DFT results

With PBEsol ΔSCF on r2SCAN+rVV10 geometries, we obtain for a W atom (in Cl3OW; bonded to O and 3 Cl, and to 3 Co of the surface) of reacted WOCl4 (split into Cl3OW (on Co) and Cl (on Co)) on bare Co(0001) slab (at a coverage of 1.19/nm²) (remark: its lab check passed, but had no case like this; its calibration, in a metal, may not carry over; other products may be lower; less sure for a transition metal in a compound) a W 4f7/2 binding energy (referenced to the Fermi level, calibrated to one measured line) of 32.58 eV.
With PBEsol on HSE06 geometries, we obtain for the magnesium-copper pair (Mg_Al–Cu_i) in sapphire (aluminum oxide) (charge -1, spin 1/2, about C3 symmetry, nucleus: Al with 3 O at 1.79 Å and 1 Cu at 2.12 Å, with the most spin) (remark: this charge is never the stable one; the isotropic part lacks core polarization) an isotropic hyperfine parameter a for ²⁷Al of 899 MHz and a ²⁷Al dipolar hyperfine coupling b (A∥ = a_iso + 2b) of 23.5 MHz.
Calculations on a free-standing (101) film of 6 cation layers cut from anatase (I41/amd) TiO2 (2×1 cell, bare, doped with 1 Hf for Ti per 39 Å² cell, dopants in the outermost cation layer) with r2SCAN+rVV10 (remark: not checked against measurements) yield an ECN_av(Hf) of 5.9, an average nearest-neighbor bond length of Hf of 2.050 Å, an avg. Hf partial charge (Bader) of 2.61 e and an average change in bond vectors far from the dopants of 0.01 Å.
Calculations on a Zn atom (bonded to 3 O and 1 H; to 4 O without the defect; 1.92 Å from the defect) at an O vacancy holding two H (charge 0; as two H on metals; the missing O was bonded to 4 Zn; nearest metals Zn at 1.6 Å, Zn at 2.1 Å, Zn at 2.1 Å, Zn at 2.7 Å and Zn at 3.5 Å) in non-crystalline Ga-Zn oxide of metal composition Ga:Zn = 1:5 with LAK on r2SCAN geometries (remark: such values missed their lab check; a learned potential made the glass; includes a lasting rearrangement of the glass) yield a QCC C_Q for Zn-67 of 21.4 MHz.
Calculations on MgZnO2 (Pmc21) with Al replacing 12.5% of the Zn atoms, i.e. 2.6×10²¹ Al atoms per cm³ (non-SOC calculation, ordered alloy host at its undoped r2SCAN lattice constants, periodic neutral impurity array) with TASK on r2SCAN geometries (remark: not checked against measurements) yield an Ev(doped) − Ev(undoped) for the lowest sublevel of the split edge of -0.513 eV, a spectral weight of the lowest sublevel of the split valence band edge of 9 %, an Ev(doped) − Ev(undoped) for the second-lowest sublevel of the split edge of -0.055 eV and a weight of the second-lowest split VBM level in the spectral function of 73 %.
Calculations on a Ga atom (bonded to 4 O; 3.30 Å from the defect) at an O vacancy holding two H (charge +2; as one H on metal and a hydroxyl; the missing O was bonded to 2 Ga and 1 Zn; nearest metals Ga at 1.8 Å, Ga at 2.1 Å, Zn at 2.5 Å, Ga at 2.9 Å and Ga at 3.1 Å) in non-crystalline Ga-Zn oxide of metal composition Ga:Zn = 5:1 with LAK on r2SCAN geometries (remark: such values missed their lab check; a learned potential made the glass; the sign means little, as η is near 1) yield a nuclear quadrupole coupling constant C_Q of ⁷¹Ga of 19.9 MHz.
Calculations on MgF2 (space group P42/mnm) (rutile-type structure, in shear on (001) along [010], other stresses relaxed) with GGA-PBEsol yield a true shear stress τ at γ = 34.4% of 15.2 GPa and a true shear stress τ at γ = 35% of 14.3 GPa.
Calculations on Zn and Ti co-doped wurtzite GaN (16.7% and 16.7% of cation sites, respectively) ((0001)-oriented film at +2% epitaxial strain, biaxial, one Ga32Zn8Ti8N48 special quasirandom structure, uniform switching through the hexagonal layered (h-BN-type) phase) with HSE06 on r2SCAN+rVV10 geometries (remark: not checked against measurements) yield a switching barrier Eb of 325.5 meV per formula unit.